Computed values

## Ga_i in amorphous Si3N4, charge state q = +2, electron chemical potential at midgap, average over the cells' most stable sites
PBEsol on r2SCAN geometries results
remark: not checked against measurements; a learned potential made the glass; the guest binds to a flaw of the glass in some cells; the glass settled further in some cells; charge or spin leaves the guest in some cells
solution energy (against bulk Ga): 1.93 eV
solution energy (against a free Ga atom): -1.14 eV

## TiSi2 in Fddd, interstitial Rh atom
RPBE on r2SCAN geometries results
remark: not checked against measurements
solution energy (against bulk Rh): 1.46 eV

## Ta in Im-3m, interstitial F atom, most stable position, F coordination: 6 Ta, F source: F2(g)
r2SCAN+rVV10 on rescaled r2SCAN geometries results
remark: not checked against measurements
solution energy (without zero-point energy): -1.94 eV
solution energy (with zero-point energy from r2SCAN): -1.92 eV

## Rh_i in amorphous Si3N4, charge state q = -1, electron chemical potential at midgap, average over the cells' most stable sites
r2SCAN+rVV10 on r2SCAN geometries results
remark: not checked against measurements; a learned potential made the glass; the guest binds to a flaw of the glass in some cells
solution energy (against bulk Rh): 1.36 eV
solution energy (against a free Rh atom): -4.43 eV